Calculated properties

| crystal | space group | case | method | remark | result |
|---|---|---|---|---|---|
| amorphous oxide of In and Ga in the atomic ratio 2:1 | - | Ga atom (neighbours O at 1.80, 1.88 and 1.90 Å; H at 1.73 Å; nearest metal In at 3.21 Å; 1.73 Å from the defect) at an O vacancy holding one H (charge +1; as H on metal; the missing O was bonded to 2 In and 1 Ga; nearest metals Ga at 1.9 Å, In at 2.1 Å, In at 2.2 Å, In at 3.4 Å and In at 3.6 Å) | LAK on r²SCAN geometries | such values missed their lab check; a learned potential made the glass | ⁷¹Ga NMR quadrupolar coupling parameter C_Q -22.6 MHz; asymmetry parameter η of the electric field gradient tensor 0.72 |
| the gas-phase protolysis TiCp(OH)2Cl + H2O → TiCp(OH)3 + HCl | - | - | ωB97X-D3(BJ) | - | length of the reacting Ti–Cl bond in the first reactant 2.25 Å; Mayer bond order of the reacting Ti-Cl bond in the first reactant 1.01; Hirshfeld charge of Ti in the first reactant 0.47 e; length of the reacting H–O bond in the second reactant 0.96 Å; Mayer's bond order for the reacting hydrogen-oxygen bond in the second-listed reactant 1.00 |
| amorphous oxide of Ga and Zn in the atomic ratio 1:1 | - | O atom (bonded to 2 Ga and 1 Zn; 3.71 Å from the defect) at interstitial H (charge -1; as a hydroxyl; nearest metals Zn at 2.2 Å, Zn at 2.3 Å, Ga at 2.4 Å, Ga at 2.5 Å and Zn at 2.6 Å) | LAK on r²SCAN geometries | such values missed their lab check; a learned potential made the glass; metals trap two of the electrons; includes a lasting rearrangement of the glass | NQCC C_Q for ¹⁷O 5.80 MHz |
| Sb on S's site in free-standing monolayer 1T-PtS2 | - | - | rev-vdW-DF2 | such values missed their lab check | transition level ε(+1/0) measured from the VBM 0.03 eV; transition level ε(+1/0) measured down from the CBM 1.73 eV; defect level ε(+1/0) with respect to the vacuum level -6.53 eV; transition level ε(0/-1) measured from the VBM 0.94 eV; transition level ε(0/-1) measured down from the CBM 0.82 eV; defect level ε(0/-1) with respect to the vacuum level -5.62 eV |
| HfO$_2$/SiO$_2$ bilayer on (001)-oriented Si$_{0.75}$Ge$_{0.25}$ epitaxially strained to the Si lattice | - | added F atom (bonded to 1 Si at 1.68 Å; 1.1 Å into the amorphous SiO2 from the Si0.75Ge0.25/SiO2 interface at the channel's upper face) at an O vacancy with added F (charge -1; 0.6 Å into the amorphous SiO2 from the Si0.75Ge0.25/SiO2 interface at the channel's upper face) in a stack | hybrid DFT (HSE06) | one small model of the interface; the alloy is an ordered stand-in | IAO atomic charge of fluorine in the electronic ground state -0.60 e |
| V_O near the orthorhombic HfO$_2$(100)/amorphous SiO$_2$ interface | - | 0.6 Å into the amorphous SiO2 from interface 1, at a site bonded to 1 Hf + 1 Si | hybrid DFT (HSE06) | one site in one model; the carrier is trapped on other atoms nearby; not converged with the cell's size; this method missed its lab check; includes rebonding | configuration coordinate displacement ΔQ for the 0/-2 transition 10.5 amu^½ Å |
| α-cristobalite SiO$_2$(101) with a single-silanol density of 4.9 nm⁻² | - | band of the bend of OH bonded to Hf (one mode per cell) at the reacting site after the step Hf-O-H* + SiH(NMe2)3 → Hf-O-SiH(NMe2)2* + HNMe2 (earlier: HfCl4 binds at O-H and loses Cl as HCl, then H2O replaces the grafted group's Cl with OH, releasing HCl (three times)), 1.6 nm² cell | DFT (PBEsol) | such values missed their lab check in r2SCAN+rVV10; the product may have lower forms; less sure, as it couples to atoms that were held | harmonic vibrational wavenumber ν̃ 636 1/cm |
| hydroxylated (0001) slab of hexagonal La$_2$O$_3$ (OH coverage: 10.0 nm⁻²) | - | surface O atom (bonded to 3 La, and to Al of the adsorbate; 0.3 Å below the adsorbate-free surface's top heavy atom; one of 2 alike) beside the adsorbed product of the step O-H* + O-AlEt2* → (O)2AlEt* + C2H6 (earlier: AlEt3 monomer binds at O-H and loses Et as C2H6), coverage 0.83 per nm² | r²SCAN ΔSCF on r²SCAN+rVV10 geometries | its lab check passed, but had no case like this; one of several forms of this termination; the surface is metastable, as it has a lower form; the substrate's O line converged slowly; the product may have lower forms; a little less sure, as it converged slowly | O 1s core-level shift with respect to the substrate line 0.46 eV; final-state contribution to the O 1s core-level shift relative to the substrate peak 0.56 eV |
| ordered Hf$_{0.5}$Zr$_{0.5}$O$_2$ | Pc | defect pair of a Zr vacancy and a W dopant on a Hf site, polar orthorhombic phase, Hf and Zr in alternate (001) planes, charge -3, spin 1/2, about C1 symmetry, nucleus: Zr with 7 O at 2.03 to 2.26 Å, 3.75 Å from the atom with the most spin | hybrid DFT (HSE06) | hardly checked against measurements for such a metal; the isotropic part is numerically unsure by about 3 MHz; the isotropic part lacks core polarization | ⁹¹Zr hyperfine interaction tensor eigenvalue closest to zero -5.60 MHz; intermediate-magnitude principal value of the ⁹¹Zr hyperfine tensor -5.76 MHz; largest-magnitude principal value of the ⁹¹Zr hyperfine tensor -8.25 MHz |
| amorphous In-Ga-Zn-O (In:Ga:Zn = 5:1:6) | - | O atom (bonded to 1 In and 3 Zn; 3.10 Å from the defect) at an O vacancy (charge +2; the missing O was bonded to 4 Zn; nearest metals Zn at 2.5 Å, Zn at 2.6 Å, Zn at 2.6 Å, Zn at 2.9 Å and Zn at 3.0 Å) | LAK on r²SCAN geometries | such values missed their lab check; a learned potential made the glass | NQCC C_Q for ¹⁷O -1.19 MHz |
| co-substituted antipolar Pbca-Hf$_{0.5}$Zr$_{0.5}$O$_2$ with Sc at a cation fraction of 6.25% and Cl at an anion fraction of 3.12% | - | stress-free, one quasi-random Hf15Zr15Sc2O62Cl2 cell | DFT (PBEsol) | not checked against measurements | energy above the polar orthorhombic phase (Pca2_1) -15.7 meV per formula unit |
| amorphous Ga-Zn oxide (Ga:Zn = 5:1) | - | O atom (neighbours Ga at 1.86 Å (which has 4 O), Ga at 1.86 Å (4 O), Ga at 1.90 Å (4 O)), defect-free, quenched sample 7, 1 eV broadening, energy scale calibrated to ZnO's measured peak | r²SCAN with half a core hole | not checked against measurements; a learned potential made the glass | oxygen K-shell absorption cross-section σ at the spectrum's only peak 1.64 Mb |
| amorphous In-Zn oxide (In:Zn = 1:3) | - | O atom (bonded to 1 In and 3 Zn; 3.54 Å from the defect) at an O vacancy with one H 2.1 Å away (charge -1; as H on metal; the missing O was bonded to 2 In and 2 Zn; the metals nearest to the vacant site are Zn at 1.7 Å, In at 2.0 Å, Zn at 2.3 Å, In at 2.6 Å and Zn at 2.6 Å) | HSE06 on r²SCAN geometries | such values missed their lab check; a learned potential made the glass; it may ionize in a larger cell; metals trap two of the electrons, and in HSE06 such forms are almost never as stable as charge +1 | NQCC C_Q for ¹⁷O -1.83 MHz |
| bare CoSi2(111), ending in a Si-Co-Si trilayer | - | Al atom (bonded to C and 2 Cl, and to Co of the surface) of intact adsorbed AlMeCl2, coverage 0.91 per nm² | RPBE ΔSCF on r²SCAN+rVV10 geometries | its lab check passed, but had no case like this; its calibration, in a metal, may not carry over; at best metastable, as a reacted form is lower | Al 2p3/2 binding energy (referenced to the Fermi level, calibrated to one measured line) 73.48 eV |
| amorphous InGaZnO4 of low density (5.53 g/cm³) | - | O atom (of a hydroxyl; neighbours Ga at 2.03 Å (which has 5 O), In at 2.08 Å (4 O); H at 0.981 Å; 0.98 Å from the defect) at interstitial H (charge +1; as a hydroxyl; nearest metals Ga at 2.4 Å, In at 2.7 Å, Ga at 2.8 Å, Zn at 2.9 Å and In at 3.5 Å), 1 eV broadening, energy scale calibrated to ZnO's measured peak | LAK with a full core hole on r²SCAN geometries | such values missed their lab check; a learned potential made the glass | O K-edge onset energy (σ = 0.25 Mb) 532.28 eV; center of gravity of the O K-edge absorption from 528 to 548 eV 539.19 eV; X-ray absorption peak energy E$_p$ (O K edge, 1st of 3 peaks) 532.6 eV; hν at the 2nd of 3 O K-edge absorption maxima 536.5 eV; position of the 3rd of 3 oxygen K-edge X-ray absorption peaks 546.2 eV |
| reaction SiH3Cl* → SiH2Cl* + H* on Si-terminated IrSi(011) (axes b < a < c) precovered with 4.4 PF3 per nm² | - | 1.57 nm² cell | rev-vdW-DF2 | this method missed its lab check on clean surfaces' barriers; any barrier to entering the layer is left out | E$_{TS}$ relative to the gas-phase reactant -0.09 eV |
| 4H-SiC | P6$_3$mc | defect pair of a Mg dopant on a Si site and a B dopant on a C site, 4H polytype, charge -2, spin 1/2, on the quasi-cubic site of C and the quasi-cubic site of Si, about C3v symmetry, nucleus: B with 3 Si at 1.89 to 1.90 Å and 1 Mg at 2.21 Å, part of the defect and with the most spin | r²SCAN on HSE06 geometries | in a test radical the isotropic part was over 25% off the all-electron value | ¹¹B isotropic HFCC 65.1 MHz; ¹¹B anisotropic hyperfine constant b (A∥ = a + 2b) 34.5 MHz |
| amorphous oxide of In and Zn in the atomic ratio 1:2 | - | In atom (bonded to 5 O; to 4 O without the defect; 2.98 Å from the defect) at an O vacancy holding one H (charge +1; as H on metal; the missing O was bonded to 1 In and 3 Zn; nearest metals Zn at 1.9 Å, Zn at 1.9 Å, In at 2.4 Å, Zn at 2.8 Å and In at 3.0 Å) | HSE06 on r²SCAN geometries | such values missed their lab check, which had only other elements; a learned potential made the glass; includes a lasting rearrangement of the glass | ¹¹⁵In NMR quadrupolar coupling parameter C_Q -300 MHz |
| the second transition state in the aqueous cleavage of the Si-C bond of SiF3-CH2OH (a cluster model of a low-k film, as made or after a plasma) by F⁻ | - | 3 further explicit waters, etchant at 1 mol/L, associative path; at this point: Si-O forms | ωB97M-V/SMD//B3LYP-D4 | - | Wiberg bond order between the central Si and the leaving C 0.73; net atomic charge of the silicon centre from intrinsic atomic orbitals 1.92 e; net atomic charge of the leaving C from IAO population analysis -0.47 e; WBI of the forming Si–O bond 0.08 |
| one additional N atom incorporated in an amorphous Ta$_{75}$Si$_{25}$ matrix | - | in one cell, at the most stable site, with nearby atoms Ta 2.11, Ta 2.14, Ta 2.15, Ta 2.18, Ta 2.22, Ta 2.32 Å away | DFT (r2SCAN) | a learned potential made the glass | wavenumber of the lowest of three localised nitrogen modes in a rigid host 457 1/cm; middle of the three N normal-mode frequencies in a rigid host 542 1/cm; vibrational frequency ν$_{max}$ of N (highest of 3 modes, fixed host) 604 1/cm |
| amorphous Ta2O5 with 4.7 OH per nm² | - | reaction O-Ti(NMe2)3* + H2O → O-Ti(NMe2)2(OH)* + HNMe2 (co-reactant's ligand exchange; following O-H* + Ti(NMe2)4 → O-Ti(NMe2)3* + HNMe2; the grafted Ti is bonded to two O and one OH of the surface), 1.27 nm² cell | rev-vdW-DF2//r²SCAN+rVV10 | r2SCAN+rVV10 missed its lab check on barriers; a barrierless path may exist; a higher saddle may lie on the way; a lower path may exist; one patch of a glass that a learned potential made; other bonds change too; the path ends above the lowest product, and the step's own rise may be far lower | ΔE‡_overall, largest rise from any state to a subsequent one, desorption step included 0.62 eV |
| glassy Ga$_2$O$_3$ | - | O vacancy holding one H (charge 0; as H on metal; the missing O was bonded to 3 Ga; nearest metals Ga at 1.9 Å, Ga at 2.2 Å, Ga at 2.3 Å, Ga at 3.0 Å and Ga at 3.5 Å) | hybrid DFT (HSE06) | not checked against measurements; a learned potential made the glass | excess energy over the mean of the next higher and next lower charge states (positive means never the ground state) 1.09 eV |
| W impurity at the Σ27 (115)/[1-10] symmetric tilt grain boundary in fcc Cu | - | 1.0 solute atoms per nm² | DFT (r2SCAN) | this method missed its lab check; may depend on the cell's size | E$_{seg}$ at the most stable site (reference: most stable site in bulk Cu, negative = bound) -0.42 eV |
| Ga dangling bond with three N back-bonds plus an added O atom near the interface between SiO$_2$ and the polar faces of GaN | - | 0.7 Å into the GaN from interface 1, the Ga face, (0001), of GaN against SiO2 | HISS | one site in one model; the site was built around H, so may be tight; a lower structure may be missing; the passivant also bonds to other atoms; not checked against measurements | ΔE(passivation) with O$_2$ molecules as the source or sink of atoms, for ε$_F$ at midgap in GaN (negative values exothermic) -0.47 eV; passivation reaction energy (negative if exothermic) from H2O, releasing H2 (Fermi level at mid-gap of GaN) 2.29 eV |